DFT results

When Cd6 Se5 Te1 (R3) (+2% [0001] uniaxial strain) is calculated with PBE0@PBE, the calculated direct gap Eg,dir is 2.027 eV.

When InGa2AlO6 (Cm) is calculated with WC, the calculated VBM–CBM gap is 1.6 eV.